Simulation summary

- MgZn3Se4 [P-43m], C on Se's site, an ordered alloy: DFT-HSE06 dNN(C–Zn) at q = -1 2.00 Å, C off-site displacement, q = -1 0.11 Å, dNN(C–Zn) at q = -2 1.95 Å, C off-site displacement, q = -2 0.07 Å